Pb$_2$SSe (Fd$\bar{3}$m) / PET-MAD-S 1.6 (machine-learned potential) / incompressibility 52 GPa